crystal  system  method  shortest bond from adsorbate H to surface Mo [Å]
atomic H adsorbed on Mo(110) precovered with 5.3 H per nm²  1.12 nm² cell  rev-vdW-DF2  1.95